Simulation summary

Ca$_{24}$MnRu$_5$O$_{36}$ (P-3)
functional: r²SCAN
G-modulus: 62 GPa
elastic modulus (E): 158 GPa